Relaxed structures from a DFT study of the reaction Zn(C2H5)2* → Zn(C2H5)* + C2H5* on Ru(0001) precovered with 4.9 C2H5 per nm²

They can include metastable forms and reference structures, such as a clean host or a free molecule. Learned potentials proposed many of the starting structures, and made any amorphous part.

A slab (C10H25Ru64), relaxed in rev-vdW-DF2 with the first 32 atoms held:
99
Lattice="10.8425 0 0 -5.4212 9.3898 0 0 0 25" pbc="T T F"
Ru 0 1.565 6
Ru 2.711 1.565 6
Ru 5.421 1.565 6
Ru 8.132 1.565 6
Ru -1.355 3.912 6
Ru 1.355 3.912 6
Ru 4.066 3.912 6
Ru 6.777 3.912 6
Ru -2.711 6.26 6
Ru 0 6.26 6
Ru 2.711 6.26 6
Ru 5.421 6.26 6
Ru -4.066 8.607 6
Ru -1.355 8.607 6
Ru 1.355 8.607 6
Ru 4.066 8.607 6
Ru 1.355 0.783 8.138
Ru 4.066 0.783 8.138
Ru 6.777 0.783 8.138
Ru 9.487 0.783 8.138
Ru 0 3.13 8.138
Ru 2.711 3.13 8.138
Ru 5.421 3.13 8.138
Ru 8.132 3.13 8.138
Ru -1.355 5.477 8.138
Ru 1.355 5.477 8.138
Ru 4.066 5.477 8.138
Ru 6.777 5.477 8.138
Ru -2.711 7.825 8.138
Ru 0 7.825 8.138
Ru 2.711 7.825 8.138
Ru 5.421 7.825 8.138
Ru 6.789 3.916 10.241
Ru 1.362 8.599 10.249
Ru 0.019 1.56 10.275
Ru 2.699 1.553 10.252
Ru 5.437 1.561 10.273
Ru 8.129 1.581 10.254
Ru -1.357 3.9 10.29
Ru 1.347 3.909 10.27
Ru 4.082 3.91 10.273
Ru -2.718 6.243 10.262
Ru 5.443 6.241 10.252
Ru 0.015 6.262 10.277
Ru 2.704 6.257 10.272
Ru -4.065 8.614 10.283
Ru -1.343 8.595 10.267
Ru 4.071 8.601 10.263
Ru 4.07 0.794 12.31
Ru 6.793 0.766 12.342
Ru 9.464 0.799 12.319
Ru 0.007 3.137 12.332
Ru 2.71 3.138 12.314
Ru -1.353 5.471 12.342
Ru 1.368 5.477 12.321
Ru 4.057 5.495 12.344
Ru -2.694 7.824 12.32
Ru 2.664 7.794 12.305
Ru 5.413 7.793 12.318
Ru 1.331 0.787 12.392
Ru 5.356 3.077 12.372
Ru 8.103 3.076 12.379
Ru 6.715 5.479 12.385
Ru -0.043 7.759 12.376
C 4.175 2.391 14.046
H 3.935 1.246 14.137
C 8.167 1.725 14.089
H 3.11 2.858 14.136
C 5.587 6.238 14.09
C -1.211 7.117 14.081
H 9.051 0.985 14.218
H -1.432 5.99 14.241
H 5.247 7.353 14.164
H -2.265 7.579 14.214
H 7.271 1.015 14.262
H 4.573 5.71 14.26
C 1.148 0.761 14.556
H 0.127 2.722 14.641
H 0.37 0.014 14.782
H 2.093 0.349 14.951
C 0.803 2.077 15.251
H -1.752 3.267 15.338
C 8.225 2.594 15.359
H 7.328 3.217 15.428
C 6.346 6.073 15.42
H 0.529 7.045 15.393
C -0.455 7.533 15.358
H -0.29 8.62 15.375
H 1.684 2.699 15.462
C 4.724 2.664 15.455
H 6.815 5.085 15.506
H -3.697 6.825 15.489
H 5.625 2.065 15.636
H 4.975 3.724 15.585
H 0.277 1.913 16.211
H 3.983 2.392 16.229
H 8.287 1.974 16.273
H 5.677 6.218 16.287
H -1.018 7.252 16.267
